Relaxed structures from a DFT study of CH2OH adsorbed on Mo(321) precovered with 6.3 Br per nm²

They can include metastable forms and reference structures, such as a clean host or a free molecule. Learned potentials proposed many of the starting structures, and made any amorphous part.

A slab (Br7CH3Mo66O), relaxed in rev-vdW-DF2 with the first 30 atoms held:
78
Lattice="9.9571 0 0 -1.9914 11.1768 0 0 0 25" pbc="T T F"
Mo 0 0 6
Mo 7.966 1.863 6
Mo 5.974 3.726 6
Mo 3.983 5.588 6
Mo 1.991 7.451 6
Mo 0 9.314 6
Mo 2.987 0.532 6.841
Mo 0.996 2.395 6.841
Mo 8.961 4.258 6.841
Mo 6.97 6.121 6.841
Mo 4.978 7.983 6.841
Mo 2.987 9.846 6.841
Mo 5.974 1.065 7.683
Mo 3.983 2.927 7.683
Mo 1.991 4.79 7.683
Mo 0 6.653 7.683
Mo 7.966 8.516 7.683
Mo 5.974 10.379 7.683
Mo 8.961 1.597 8.525
Mo 6.97 3.46 8.525
Mo 4.978 5.322 8.525
Mo 2.987 7.185 8.525
Mo 0.996 9.048 8.525
Mo -0.996 10.911 8.525
Mo 3.983 0.266 9.366
Mo 1.991 2.129 9.366
Mo 0 3.992 9.366
Mo 7.966 5.854 9.366
Mo 5.974 7.717 9.366
Mo 3.983 9.58 9.366
Mo 6.993 0.808 10.219
Mo 5 2.67 10.215
Mo 3.007 4.524 10.22
Mo 1.019 6.387 10.215
Mo -0.976 8.25 10.216
Mo 6.992 10.112 10.216
Mo 5.999 5.048 11.025
Mo 2.024 8.774 11.046
Mo 0.028 10.619 11.02
Mo 0.037 1.325 11.075
Mo 8.005 3.184 11.073
Mo 4.033 6.913 11.07
Mo 2.983 11.17 11.835
Mo 3.002 1.865 11.91
Mo 0.996 3.725 11.924
Mo -0.984 5.561 11.853
Mo 6.989 7.459 11.907
Mo 4.992 9.324 11.907
Mo 7.972 0.522 12.724
Mo 5.962 2.353 12.738
Mo 2.013 6.096 12.725
Mo 0.007 7.948 12.742
Mo 3.985 4.253 12.764
Mo 7.96 9.833 12.78
Mo 1.048 1.038 13.456
Mo 6.983 4.852 13.461
Mo 5.016 6.64 13.495
Mo 3.047 8.566 13.494
Mo 1.022 10.372 13.48
Mo 8.992 2.925 13.612
Mo 8.002 7.188 14.239
Mo 4.022 1.586 14.27
Mo 0.079 5.332 14.336
Mo 3.946 10.931 14.302
Mo 1.95 3.558 14.401
Mo 6.022 9.125 14.395
Br 0.377 1.71 15.839
Br 7.851 4.167 15.824
Br 3.847 7.351 15.779
H 1.277 7.019 15.959
Br 1.746 10.719 16.031
O 0.606 6.328 16.18
Br 3.905 3.16 16.273
C 1.28 5.031 16.272
Br 5.421 10.861 16.363
H 2.332 5.208 16.513
Br 7.564 8.226 16.48
H 0.766 4.46 17.054

A slab (Br7CH3Mo66O), relaxed in rev-vdW-DF2 with the first 30 atoms held:
78
Lattice="9.9571 0 0 -1.9914 11.1768 0 0 0 25" pbc="T T F"
Mo 0 0 6
Mo 7.966 1.863 6
Mo 5.974 3.726 6
Mo 3.983 5.588 6
Mo 1.991 7.451 6
Mo 0 9.314 6
Mo 2.987 0.532 6.841
Mo 0.996 2.395 6.841
Mo 8.961 4.258 6.841
Mo 6.97 6.121 6.841
Mo 4.978 7.983 6.841
Mo 2.987 9.846 6.841
Mo 5.974 1.065 7.683
Mo 3.983 2.927 7.683
Mo 1.991 4.79 7.683
Mo 0 6.653 7.683
Mo 7.966 8.516 7.683
Mo 5.974 10.379 7.683
Mo 8.961 1.597 8.525
Mo 6.97 3.46 8.525
Mo 4.978 5.322 8.525
Mo 2.987 7.185 8.525
Mo 0.996 9.048 8.525
Mo -0.996 10.911 8.525
Mo 3.983 0.266 9.366
Mo 1.991 2.129 9.366
Mo 0 3.992 9.366
Mo 7.966 5.854 9.366
Mo 5.974 7.717 9.366
Mo 3.983 9.58 9.366
Mo 6.989 0.803 10.232
Mo 5.012 2.658 10.229
Mo 3.018 4.52 10.205
Mo 1.015 6.387 10.198
Mo -0.984 8.256 10.21
Mo 6.986 10.121 10.228
Mo 4.015 6.894 11.039
Mo 0.038 10.634 11.026
Mo 0.043 1.319 11.063
Mo 8.002 3.174 11.078
Mo 6.005 5.03 11.055
Mo 2.031 8.764 11.061
Mo 5.013 0.007 11.924
Mo 3.035 1.868 11.873
Mo 1.009 3.732 11.889
Mo -0.99 5.586 11.852
Mo 6.963 7.446 11.918
Mo 4.986 9.3 11.894
Mo 2.008 6.1 12.708
Mo -0.024 7.936 12.718
Mo 7.98 9.789 12.74
Mo 8.048 0.481 12.772
Mo 6.026 2.363 12.834
Mo 3.991 4.216 12.78
Mo 1.046 1.042 13.435
Mo 9.018 3.022 13.479
Mo 7.042 4.819 13.496
Mo 4.957 6.641 13.506
Mo 2.961 8.462 13.491
Mo 0.982 10.437 13.471
Mo 3.81 1.638 14.312
Mo 1.981 3.533 14.344
Mo 0.081 5.354 14.349
Mo 8.009 7.208 14.254
Mo 4.019 10.777 14.277
Mo 5.818 9.038 14.371
Br 9.187 1.177 15.305
Br 6.006 1.899 15.651
H 1.602 6.965 15.767
Br 2.009 9.616 15.801
Br 4.657 7.183 16.05
Br 7.845 5.182 16.058
O 0.919 6.346 16.119
C 1.463 4.994 16.177
Br 7.777 8.948 16.192
H 2.557 5.044 16.318
Br 2.604 2.134 16.557
H 0.983 4.504 17.029

A slab (Br7CH3Mo66O), relaxed in rev-vdW-DF2 with the first 30 atoms held:
78
Lattice="9.9571 0 0 -1.9914 11.1768 0 0 0 25" pbc="T T F"
Mo 0 0 6
Mo 7.966 1.863 6
Mo 5.974 3.726 6
Mo 3.983 5.588 6
Mo 1.991 7.451 6
Mo 0 9.314 6
Mo 2.987 0.532 6.841
Mo 0.996 2.395 6.841
Mo 8.961 4.258 6.841
Mo 6.97 6.121 6.841
Mo 4.978 7.983 6.841
Mo 2.987 9.846 6.841
Mo 5.974 1.065 7.683
Mo 3.983 2.927 7.683
Mo 1.991 4.79 7.683
Mo 0 6.653 7.683
Mo 7.966 8.516 7.683
Mo 5.974 10.379 7.683
Mo 8.961 1.597 8.525
Mo 6.97 3.46 8.525
Mo 4.978 5.322 8.525
Mo 2.987 7.185 8.525
Mo 0.996 9.048 8.525
Mo -0.996 10.911 8.525
Mo 3.983 0.266 9.366
Mo 1.991 2.129 9.366
Mo 0 3.992 9.366
Mo 7.966 5.854 9.366
Mo 5.974 7.717 9.366
Mo 3.983 9.58 9.366
Mo 6.993 0.804 10.227
Mo 5.004 2.659 10.21
Mo 3.003 4.521 10.231
Mo 1.013 6.392 10.204
Mo -0.985 8.264 10.224
Mo 6.986 10.113 10.208
Mo 4.001 6.899 11.027
Mo 0.052 1.312 11.062
Mo 8.008 3.189 11.067
Mo 6.012 5.037 11.062
Mo 2.02 8.764 11.064
Mo 0.029 10.638 11.075
Mo 6.962 7.457 11.843
Mo 3.013 11.164 11.844
Mo 3.022 1.848 11.916
Mo 1.021 3.754 11.872
Mo -0.981 5.59 11.896
Mo 4.992 9.301 11.91
Mo 7.984 0.491 12.719
Mo 4.001 4.23 12.731
Mo 0.004 7.915 12.705
Mo 5.999 2.331 12.778
Mo 1.988 6.065 12.797
Mo 7.954 9.792 12.799
Mo 0.999 1.24 13.499
Mo 8.998 2.921 13.466
Mo 7.006 4.902 13.495
Mo 4.982 6.646 13.484
Mo 2.983 8.495 13.459
Mo 0.992 10.358 13.569
Mo 4.044 1.516 14.27
Mo 7.885 7.145 14.306
Mo 5.962 9.017 14.298
Mo 3.888 10.893 14.293
Mo 1.934 3.495 14.413
Mo 0.071 5.321 14.379
Br 7.091 3.058 15.326
Br -1.058 10.579 15.281
Br 2.242 9.355 15.841
Br 5.724 6.984 16.059
C 0.684 4.065 16.258
H -0.42 4.276 16.314
Br 5.56 10.681 16.309
Br 3.6 2.777 16.402
H 0.707 2.965 16.42
Br -0.507 7.054 16.357
H 1.401 5.614 17.215
O 1.373 4.649 17.344

A slab (Br7CH3Mo66O), relaxed in rev-vdW-DF2 with the first 30 atoms held:
78
Lattice="9.9571 0 0 -1.9914 11.1768 0 0 0 25" pbc="T T F"
Mo 0 0 6
Mo 7.966 1.863 6
Mo 5.974 3.726 6
Mo 3.983 5.588 6
Mo 1.991 7.451 6
Mo 0 9.314 6
Mo 2.987 0.532 6.841
Mo 0.996 2.395 6.841
Mo 8.961 4.258 6.841
Mo 6.97 6.121 6.841
Mo 4.978 7.983 6.841
Mo 2.987 9.846 6.841
Mo 5.974 1.065 7.683
Mo 3.983 2.927 7.683
Mo 1.991 4.79 7.683
Mo 0 6.653 7.683
Mo 7.966 8.516 7.683
Mo 5.974 10.379 7.683
Mo 8.961 1.597 8.525
Mo 6.97 3.46 8.525
Mo 4.978 5.322 8.525
Mo 2.987 7.185 8.525
Mo 0.996 9.048 8.525
Mo -0.996 10.911 8.525
Mo 3.983 0.266 9.366
Mo 1.991 2.129 9.366
Mo 0 3.992 9.366
Mo 7.966 5.854 9.366
Mo 5.974 7.717 9.366
Mo 3.983 9.58 9.366
Mo 6.996 0.795 10.208
Mo 4.999 2.661 10.226
Mo 3.009 4.534 10.205
Mo 1.006 6.403 10.225
Mo -0.978 8.247 10.22
Mo 6.991 10.116 10.229
Mo 6.003 5.039 11.034
Mo 0.05 10.631 11.045
Mo 0.041 1.32 11.067
Mo 8.006 3.176 11.06
Mo 4.012 6.903 11.068
Mo 2.021 8.771 11.078
Mo 3.017 1.894 11.849
Mo 4.996 9.293 11.847
Mo 1.011 3.72 11.892
Mo -0.989 5.594 11.873
Mo 6.988 7.433 11.919
Mo 3.03 11.169 11.905
Mo 5.994 2.372 12.729
Mo 2.004 6.053 12.722
Mo 7.976 9.798 12.722
Mo 7.987 0.472 12.779
Mo 3.98 4.202 12.789
Mo -0.017 7.934 12.817
Mo 1.021 1.056 13.462
Mo 8.971 3.012 13.473
Mo 7.003 4.779 13.497
Mo 4.978 6.634 13.463
Mo 1.013 10.57 13.459
Mo 2.982 8.491 13.586
Mo 1.972 3.465 14.336
Mo 7.947 7.164 14.304
Mo 5.886 9.024 14.307
Mo 4.047 10.817 14.264
Mo 3.982 1.592 14.372
Mo 0.063 5.288 14.369
Br 9.02 1.178 15.302
Br 0.891 8.904 15.34
Br 4.106 7.327 15.868
Br 7.744 5.096 16.049
H 1.666 6.68 16.038
C 1.359 4.718 16.229
O 0.894 6.097 16.235
Br 5.626 0.915 16.408
Br 2.405 1.897 16.437
Br 7.464 8.766 16.361
H 2.443 4.713 16.453
H 0.808 4.189 17.014

A slab (Br7CH3Mo66O), relaxed in rev-vdW-DF2 with the first 30 atoms held:
78
Lattice="9.9571 0 0 -1.9914 11.1768 0 0 0 25" pbc="T T F"
Mo 0 0 6
Mo 7.966 1.863 6
Mo 5.974 3.726 6
Mo 3.983 5.588 6
Mo 1.991 7.451 6
Mo 0 9.314 6
Mo 2.987 0.532 6.841
Mo 0.996 2.395 6.841
Mo 8.961 4.258 6.841
Mo 6.97 6.121 6.841
Mo 4.978 7.983 6.841
Mo 2.987 9.846 6.841
Mo 5.974 1.065 7.683
Mo 3.983 2.927 7.683
Mo 1.991 4.79 7.683
Mo 0 6.653 7.683
Mo 7.966 8.516 7.683
Mo 5.974 10.379 7.683
Mo 8.961 1.597 8.525
Mo 6.97 3.46 8.525
Mo 4.978 5.322 8.525
Mo 2.987 7.185 8.525
Mo 0.996 9.048 8.525
Mo -0.996 10.911 8.525
Mo 3.983 0.266 9.366
Mo 1.991 2.129 9.366
Mo 0 3.992 9.366
Mo 7.966 5.854 9.366
Mo 5.974 7.717 9.366
Mo 3.983 9.58 9.366
Mo 6.983 0.812 10.224
Mo 5.001 2.657 10.217
Mo 3.019 4.533 10.206
Mo 1.009 6.396 10.228
Mo -0.978 8.248 10.214
Mo 6.994 10.126 10.213
Mo 0.035 1.311 11.055
Mo 8.005 3.182 11.074
Mo 6.027 5.041 11.05
Mo 4.014 6.916 11.055
Mo 2.027 8.756 11.106
Mo 0.044 10.627 11.059
Mo 4.992 9.305 11.832
Mo 3.031 1.88 11.872
Mo 1.023 3.703 11.86
Mo -0.972 5.607 11.896
Mo 7.011 7.468 11.872
Mo 3.014 11.164 11.923
Mo 3.992 4.178 12.719
Mo 2.016 6.005 12.744
Mo 7.951 9.768 12.737
Mo 7.993 0.456 12.76
Mo 6.011 2.346 12.787
Mo -0.023 7.938 12.813
Mo 5.013 6.68 13.428
Mo 1.024 1.067 13.478
Mo 9.023 3.028 13.478
Mo 6.936 4.888 13.495
Mo 0.949 10.536 13.478
Mo 2.981 8.543 13.603
Mo -0.02 5.219 14.231
Mo 5.965 9.039 14.286
Mo 3.989 10.744 14.272
Mo 3.9 1.659 14.417
Mo 2.044 3.403 14.351
Mo 7.922 7.125 14.429
Br 0.754 8.783 15.32
Br 9.114 1.171 15.396
Br 6.113 3.295 15.384
Br 3.259 6.468 15.357
C 2.803 2.437 16.4
Br 5.079 0.241 16.54
O 1.713 3.449 16.466
Br -0.877 5.802 16.551
Br 6.863 8.464 16.566
H 0.859 3.02 16.687
H 2.424 1.494 16.813
H 3.613 2.85 17.012

A slab (Br7Mo66), relaxed in rev-vdW-DF2 with the first 30 atoms held:
73
Lattice="9.9571 0 0 -1.9914 11.1768 0 0 0 25" pbc="T T F"
Mo 0 0 6
Mo 7.966 1.863 6
Mo 5.974 3.726 6
Mo 3.983 5.588 6
Mo 1.991 7.451 6
Mo 0 9.314 6
Mo 2.987 0.532 6.841
Mo 0.996 2.395 6.841
Mo 8.961 4.258 6.841
Mo 6.97 6.121 6.841
Mo 4.978 7.983 6.841
Mo 2.987 9.846 6.841
Mo 5.974 1.065 7.683
Mo 3.983 2.927 7.683
Mo 1.991 4.79 7.683
Mo 0 6.653 7.683
Mo 7.966 8.516 7.683
Mo 5.974 10.379 7.683
Mo 8.961 1.597 8.525
Mo 6.97 3.46 8.525
Mo 4.978 5.322 8.525
Mo 2.987 7.185 8.525
Mo 0.996 9.048 8.525
Mo -0.996 10.911 8.525
Mo 3.983 0.266 9.366
Mo 1.991 2.129 9.366
Mo 0 3.992 9.366
Mo 7.966 5.854 9.366
Mo 5.974 7.717 9.366
Mo 3.983 9.58 9.366
Mo 6.992 0.795 10.219
Mo 4.995 2.654 10.225
Mo 3.013 4.535 10.196
Mo 1.005 6.41 10.215
Mo -0.98 8.247 10.214
Mo 6.993 10.118 10.23
Mo 6.01 5.033 11.041
Mo 0.042 1.319 11.062
Mo 7.996 3.167 11.061
Mo 4.013 6.91 11.061
Mo 2.021 8.777 11.078
Mo 0.051 10.628 11.07
Mo 1.007 3.72 11.825
Mo 5.003 9.305 11.85
Mo 3.014 1.894 11.874
Mo -0.978 5.588 11.885
Mo 6.989 7.44 11.918
Mo 3.014 11.164 11.925
Mo 2.019 6.053 12.691
Mo 7.983 9.808 12.728
Mo 7.994 0.462 12.791
Mo 5.97 2.362 12.763
Mo 3.983 4.218 12.761
Mo -0.005 7.947 12.807
Mo 1.032 1.067 13.473
Mo 9.003 3.015 13.471
Mo 6.958 4.784 13.508
Mo 4.99 6.627 13.456
Mo 1.003 10.561 13.509
Mo 2.984 8.494 13.594
Mo -0.002 5.238 14.232
Mo 2 3.503 14.274
Mo 7.943 7.182 14.294
Mo 5.873 9.012 14.316
Mo 4.034 10.814 14.276
Mo 4.02 1.637 14.421
Br 9.079 1.216 15.347
Br 0.919 8.702 15.299
Br 4.182 7.389 15.831
Br 7.994 5.154 16.077
Br 7.51 8.807 16.341
Br 5.418 0.648 16.504
Br 2.951 3.023 16.539
